DFT results

Within r²SCAN+D3(BJ), a sheet of monoclinic MoS7TeW3 (space group Cm) (2 ML) is found to have a harmonic mean of the directional hole effective masses of 1.302 m₀.